DFT results

Compound	Symmetry	Case	Functional	Remark	Result
sinoite (Si2N2O)	-	oxygen monovacancy (V_O), charge -1, spin 1/2, about C1 symmetry, nucleus: N with 3 Si at 1.71 to 1.83 Å, 3.52 Å from the atom with the most spin	DD-PBE0 on HSE06 geometries	-	isotropic ¹⁴N hyperfine coupling a 31.3 MHz; axial ¹⁴N hyperfine coupling b (A∥ = a + 2b) 1.39 MHz; quadrupole coupling eQVzz/h of ¹⁴N -2.27 MHz; net spin on the atom (in its Voronoi cell) 0.044 electrons
GaN	-	boron–nitrogen complex (B_Ga–N_i), charge +2, spin 1/2, about Cs symmetry, nucleus: N with 1 B at 1.46 Å and 3 Ga at 1.94 to 2.07 Å, 2.41 Å from the atom with the most spin	DD-PBE0 on HSE06 geometries	-	isotropic ¹⁴N hyperfine coupling a 5.93 MHz; axial ¹⁴N hyperfine coupling b (A∥ = a + 2b) 1.35 MHz; quadrupole coupling eQVzz/h of ¹⁴N -1.21 MHz; net spin on the atom (in its Voronoi cell) 0.022 electrons
beta-Si3N4	-	gold interstitial (Au_i), charge -2, spin 1/2, about Cs symmetry, nucleus: N with 3 Si at 1.69 to 1.82 Å, 1.82 Å from the atom with the most spin, mean of 2 alike	DD-PBE0 on HSE06 geometries	this charge is never the stable one	isotropic ¹⁴N hyperfine coupling a 25.9 MHz; axial ¹⁴N hyperfine coupling b (A∥ = a + 2b) 1.79 MHz; quadrupole coupling eQVzz/h of ¹⁴N -2.15 MHz; net spin on the atom (in its Voronoi cell) 0.048 electrons
α-quartz SiO2	#154	nitrogen–nitrogen complex (N_O–N_O), charge -1, spin 1/2, about C1 symmetry, nucleus: N with 2 Si at 1.63 to 1.64 Å, part of the defect, 2.68 Å from the atom with the most spin	HSE06	HSE06, which gave the structure, may spread the hole too far	isotropic ¹⁴N hyperfine coupling a 7.50 MHz; axial ¹⁴N hyperfine coupling b (A∥ = a + 2b) 18.1 MHz; quadrupole coupling eQVzz/h of ¹⁴N -2.48 MHz; field-gradient asymmetry η 0.86; net spin on the atom (in its Voronoi cell) 0.361 electrons; net s spin on the atom (in its PAW sphere) 0.008 electrons
AlN	-	interstitial nitrogen (N_i), charge +2, spin 1/2, about C1 symmetry, nucleus: N with 4 Al at 1.82 to 1.91 Å, 2.84 Å from the atom with the most spin	HSE06	-	isotropic ¹⁴N hyperfine coupling a 5.34 MHz; axial ¹⁴N hyperfine coupling b (A∥ = a + 2b) 1.70 MHz; net spin on the atom (in its Voronoi cell) 0.030 electrons; net s spin on the atom (in its PAW sphere) 0.002 electrons; net p spin on the atom (in its PAW sphere) 0.021 electrons
α-Al2O3	#167	carbon–nitrogen complex (C_O–N_O), charge +1, spin 1, about C1 symmetry, nucleus: N with 1 C at 1.37 Å and 3 Al at 1.90 to 2.05 Å, part of the defect, 1.37 Å from the atom with the most spin	DD-PBE0 on HSE06 geometries	the ground state is unsure	isotropic ¹⁴N hyperfine coupling a 3.78 MHz; axial ¹⁴N hyperfine coupling b (A∥ = a + 2b) 5.63 MHz; quadrupole coupling eQVzz/h of ¹⁴N 1.82 MHz; net spin on the atom (in its Voronoi cell) 0.370 electrons
Si	-	nitrogen interstitial (N_i), charge 0, spin 1/2, about Cs symmetry, nucleus: N with 3 Si at 1.73 to 1.78 Å, part of the defect, 1.73 Å from the atom with the most spin	PBEsol on HSE06 geometries	rough, as it's sensitive to the k-mesh	isotropic ¹⁴N hyperfine coupling a 3.23 MHz; axial ¹⁴N hyperfine coupling b (A∥ = a + 2b) 0.60 MHz